* bare Cu(111), surface Cu atom (bonded to 9 Cu, and to Cl and P of the adsorbate; 0.2 Å above the adsorbate-free surface's top heavy atom) beside reacted PCl3 (split into P (on Cu) and 3 × Cl (on Cu)), coverage 1.14 per nm²: PBEsol ΔSCF on r2SCAN+rVV10 geometries (remark: its lab check passed, but had no case like this; other products may be lower) Cu 2p3/2 XPS peak position on a Fermi-referenced binding-energy scale calibrated with one measured line 932.52 eV, Cu 2p3/2 binding energy shift relative to the substrate peak -0.29 eV